DFT results

PBEsol run on WNi intermetallic (P4/mmm) finished: lattice constant a = 2.650 Å, lattice constant c = 3.691 Å, density = 15.54 g/cm³, mean distance to the nearest neighbour = 2.630 Å, shortest distance between two atoms = 2.630 Å
r2SCAN run on TaW3GeSi7 (Cm), substitutional Ti impurity at the W site (site 1 of 3), 16.7% Ti-doped finished: lattice constant a = 8.598 Å, lattice constant b = 3.244 Å, lattice constant c = 12.56 Å, mean distance from the doped site to its 10 nearest neighbours = 2.634 Å, change in volume per atom = 0.503 %